According to GGA-PBEsol, a neutral P monovacancy (v_P) in monoclinic O5PVZn [C2/c] (32-atom host supercell) has a density of states within about 0.4 eV of the Fermi level of 0.127 states/eV per atom, a spin polarisation near the Fermi level of 87.61 %, a net spin moment of the cell of 3 μB and a largest spin moment on one atom of 0.732 μB.
At the GGA-PBEsol level, Ag substituting for Ti (site 5 of 5) in Zr3Ti5Si8 [Pm] (20% Ag) shows a density of states within about 0.4 eV of the Fermi level of 0.524 states/eV per atom.
At the GGA-PBEsol level, substitutional La on the Sr site (La_Sr) in hexagonal AsRhSr [P6_3/mmc] (site fraction 1/8) shows a density of states within about 0.4 eV of the Fermi level of 0.761 states/eV per atom.
At the r2SCAN+rVV10 level, Pb substituting for Bi (8-fold site) in MgLa3Bi5 [P63/mcm] (1 in 20) shows a density of states within about 0.4 eV of the Fermi level of 0.539 states/eV per atom.
At the MS1 level, orthorhombic AgS2 [Fmmm] shows a density of states within about 0.4 eV of the Fermi level of 0.129 states/eV per atom.
At the r2SCAN-L level, substitutional Sb on the Si site (Sb_Si) (site 4 of 5) in monoclinic C8Si5Ta3 [Pm] (site fraction 1/10) shows a density of states within about 0.4 eV of the Fermi level of 0.296 states/eV per atom.
At the HSE12 level, a neutral Ti monovacancy (V_Ti) (site 3 of 3) in rhombohedral C3P2Ti5 [R-3m] (40-atom host supercell) shows a density of states within about 0.4 eV of the Fermi level of 0.281 states/eV per atom.
According to OFR2, monoclinic ordered TaWSe3.5Te0.5 [Pm] has a density of states within about 0.4 eV of the Fermi level of 0.463 states/eV per atom.
According to HSE, a neutral Si monovacancy (V_Si) in trigonal Ga3NiSc3Si2 [P31m] (27-atom host supercell) has a density of states within about 0.4 eV of the Fermi level of 0.324 states/eV per atom.
At the GGA-PBEsol level, a neutral Cu monovacancy (V_Cu) in triclinic CuI3 [P-1] (32-atom host supercell) shows a density of states within about 0.4 eV of the Fermi level of 0.592 states/eV per atom.
According to GGA-PBEsol, substitutional Ir on the Pt site (Ir_Pt) in tetragonal AgPt2Zr [I4/mmm] (site fraction 1/16) has a density of states within about 0.4 eV of the Fermi level of 0.364 states/eV per atom.
According to r²SCAN, Si substituting for As (4-fold site) in YCuAs2 [C2/m] (1 in 16) (remark: doubtful: the cells may differ in a second way, such as a distortion that only some of them made, so their differences needn't come from the stated change) has a density of states within about 0.4 eV of the Fermi level of 0.217 states/eV per atom.
At the LDA level, a neutral Sn monovacancy (V_Sn) (site 4 of 4) in tetragonal Sn9SrY2 [P4/mmm] (24-atom host supercell) shows a density of states within about 0.4 eV of the Fermi level of 0.480 states/eV per atom.
According to MS-B86bl, NbRh3 [Pm-3m] has a density of states within about 0.4 eV of the Fermi level of 0.539 states/eV per atom.
According to vdW-DF, Cr substituting for Ge in Y5Ge3 [P63/mcm] (1 in 12) has a density of states within about 0.4 eV of the Fermi level of 0.727 states/eV per atom, a spin polarisation near the Fermi level of -7.64 % and a largest spin moment on one atom of 3.679 μB.
According to HSE, a neutral Sn monovacancy (V_Sn) in cubic Ba4O12Sn3Sr [Im-3m] (40-atom host supercell) (remark: doubtful: a missing or small moment may come from starting with too little spin, or none) has a density of states within about 0.4 eV of the Fermi level of 0.642 states/eV per atom.